GaN, defect pair of an iron dopant on a gallium site and a vacant nitrogen site, charge 0, spin 2, about Cs symmetry, nucleus: Ga with 3 N at 1.94 Å, 3.08 Å from the atom with the most spin | PBEsol on HSE06 geometries | ⁶⁹Ga quadrupole coupling constant 40.6 MHz | Voronoi atomic spin population ρ 0.021 electrons
monoclinic InGaZnO4 (space group P2/m, No. 10), defect pair of a tin dopant on an indium site and a vacant zinc site, Ga and Zn ordered in rows, charge 0, spin 1/2, on the In site with 6 O at a mean 2.19 Å, about C1 symmetry, nucleus: Ga with 4 O at 1.82 to 1.89 Å, 2.41 Å from the atom with the most spin | r²SCAN on HSE06 geometries (remark: this charge is never the stable one) | ⁶⁹Ga quadrupole coupling constant -18.4 MHz | Voronoi atomic spin population ρ -0.006 electrons
β-Ga2O3, vacant gallium site, charge +1, spin 1, on the Ga site with 4 O at a mean 1.84 Å, about C1 symmetry, nucleus: Ga with 4 O at 1.80 to 1.99 Å, 6.39 Å from the atom with the most spin | HSE06 (remark: a lower, rearranged state exists; the state is in doubt) | ⁶⁹Ga quadrupole coupling constant 52.5 MHz | η_EFG 0.77 | Voronoi atomic spin population ρ -0.001 electrons | s-orbital spin population in the atom's PAW sphere -0.002 electrons | site-projected net spin of p character (PAW sphere) -0.003 electrons | d-orbital spin population in the atom's PAW sphere 0.002 electrons